Crystal & System & Functional & Energy of the optimised anion relative to the vertically formed anion [eV] \\
\hline
gaseous Co(NH2)(iPr-amd) & name: amido(N,N'-diisopropylacetamidinato)cobalt & ωB97M-V//ωB97X-D3(BJ) & -0.24 \\